Simulation summary

Formula & Space group & Method & Result \\
\hline
Dy(IO3)3 & P2_1/c & DFT (r2SCAN) & mh* (14° from c) 3.4 m₀; hole effective mass along b 8.6 m₀; effective hole mass along a direction tilted 14° from the normal to the b–c plane 9.1 m₀ \\
C5H6AgN3O2 & Fdd2 & r2SCAN+rVV10 & mh* along c 4.6 m₀; hole mass along the a-axis 7.2 m₀ \\